First-principles data

TiSi in Pnma, Ti-Si divacancy
functional: DFT (r2SCAN)
remark: this method missed its lab check on diffusion in compounds; uses lower magnetic states in which it wasn't relaxed
migration barrier (along a): 2.07 eV
activation energy of diffusion, formation plus migration (along a, stoichiometric crystal at 300 °C): 5.80 eV
migration barrier (along b): 1.41 eV
activation energy of diffusion, formation plus migration (along b, stoichiometric crystal at 300 °C): 5.15 eV
migration barrier (along c): 2.07 eV
activation energy of diffusion, formation plus migration (along c, stoichiometric crystal at 300 °C): 5.80 eV

gaseous BH(NH2)2, name: diaminoborane
functional: ωB97X-D3(BJ)
zero-point energy: 1.818 eV
lowest harmonic wavenumber: 358 cm-1
highest harmonic wavenumber: 3744 cm-1